Simulation summary

(101) surface of α-cristobalite SiO2 with 4.9 Q³ silanols/nm², band of the O-H stretch of hydrogen-bonded OH bonded to Si (the lower in wavenumber of 2 such; one mode per cell) at the reacting site after the step O-Ru(EtCp)* + N2H4 → O-Ru(NHNH2)* + EtCpH (earlier: Ru(EtCp)(dmpd) binds at O-H and loses dmpd as Hdmpd; dmpd = 2,4-dimethylpentadienyl), 1.6 nm² supercell by r2SCAN+rVV10 (remark: the product may have lower forms) → average length of the stretching bonds 1.020 angstrom, Cartesian interatomic force constant along the bond 25.9 eV/Å², HB length (H...N) 1.56 angstrom